Q: What does r2SCAN+rVV10 give for an F atom (bonded to Pt of the surface; one of 2 alike) of reacted XeF2 (split into Xe (on Pt) and 2 × F (on Pt)) on bare Pt(111) (coverage 0.94 per nm²) (remark: other products may be lower)?
A: The adsorbate–substrate bond distance d(F–Pt) is 1.95 Å and the vertical offset Δz from the highest non-H atom of the pre-adsorption surface is 2.0 Å.